Ni$_{2}$Si in Pnma, dissolved Ir, chemical potentials bounded by the elemental phases or spontaneous vacancy formation, competing compounds not considered
functional: RPBE on r2SCAN geometries
remark: the same calculation in r2SCAN missed its lab check
equilibrium activation energy of diffusion by Ni vacancies, from its most stable site (Ni-rich): 2.26 eV
equilibrium activation energy of diffusion by Ni vacancies, from its most stable site (Si-rich): 1.48 eV

Ni$_{2}$Al$_{3}$ in P$\bar{3}$m1, dissolved Ca, chemical potentials bounded by the elemental phases or spontaneous vacancy formation, competing compounds not considered
functional: RPBE on r2SCAN geometries
remark: the same calculation in r2SCAN missed its lab check; this route is in doubt
equilibrium activation energy of diffusion by Ni vacancies, from its most stable site (Ni-rich): 5.68 eV
equilibrium activation energy of diffusion by Al vacancies, from its most stable site (Ni-rich): 2.29 eV
equilibrium activation energy of diffusion by Ni vacancies, from its most stable site (Al-rich): 1.71 eV
equilibrium activation energy of diffusion by Al vacancies, from its most stable site (Al-rich): 3.28 eV